DFT results

When C3H5NS2 in P-1 (3 GPa) is calculated with r2SCAN+D3(BJ), the reciprocal of the direction-averaged inverse hole effective mass is 1.004 m_e.
When Sc2ZrPd in P4/mmm (-1% biaxial strain in the (001) plane) is calculated with DFT-r2SCAN, the mean Fermi velocity ⟨v_F⟩ is 3.050 10⁵ m/s, the energy difference ΔE with respect to the unstrained lattice is 1.632 meV/atom and the mean in-plane stress σ_∥ (positive = tensile) is -1.327 GPa.